amorphous indium gallium zinc oxide with an atomic ratio of In:Ga:Zn = 10:1:1, In atom (bonded to 6 O; 3.24 Å from the defect) at interstitial H (charge -1; as H on metal; nearest metals In at 1.9 Å, In at 2.0 Å, Ga at 2.8 Å, Ga at 3.0 Å and In at 3.1 Å)
functional: LAK on r²SCAN geometries
remark: such values missed their lab check, which had only other elements; a learned potential made the glass; usually not the lowest form at this charge; the sign means little, as η is near 1
QCC C_Q for In-115: 193 MHz

a-In-Ga-O (cation ratio In:Ga = 1:2), O atom (neighbours Ga at 1.85 Å (which has 4 O), Ga at 1.98 Å (5 O), In at 2.13 Å (5 O); 3.13 Å from the defect) at an O vacancy (charge 0; the missing O was bonded to 4 In; nearest metals In at 1.9 Å, In at 2.1 Å, In at 2.2 Å, Ga at 3.3 Å and In at 3.6 Å)
functional: LAK ΔSCF on r²SCAN geometries
remark: not checked against measurements; a learned potential made the glass
O 1s core-level shift (CLS) from the mean O binding energy in the pristine film: -0.25 eV

SiMeCl3 adsorbed on bare TiN(100), molecular adsorbate, areal density 0.86 nm⁻²
functional: r²SCAN+rVV10
remark: at best metastable, as a reacted form is lower in r2SCAN+rVV10
net QTAIM charge of the adsorbate: -0.04 e
ΔWF on adsorption: 0.66 eV

the gas-phase oxidative addition Ru(PhEt) + HCl → RuH(PhEt)Cl, PhEt: ethylbenzene
functional: collision theory for hard spheres 5 Å across
remark: not checked against measurements; no saddle was found, and the real rate may be far lower; needs a change of spin, so may be far slower; may be far slower at low pressure
log₁₀ k∞ at 100 °C (upper limit, singlet PES, k∞ in cm³ molec⁻¹ s⁻¹): -9.4
log₁₀ k∞ at 200 °C (upper limit, singlet PES, k∞ in cm³ molec⁻¹ s⁻¹): -9.4
log₁₀ k∞ at 300 °C (upper limit, singlet PES, k∞ in cm³ molec⁻¹ s⁻¹): -9.3
log₁₀ k∞ at 400 °C (upper limit, singlet PES, k∞ in cm³ molec⁻¹ s⁻¹): -9.3